Calculated properties

Calculations on the O-Zr pair (O_i–Zr_Y) in cubic O3Y2 (C1-symmetric defect with net charge -1) with r²SCAN yield a length of the defect's O-Zr bond of 2.058 Å and a net spin magnetic moment of 0 μB.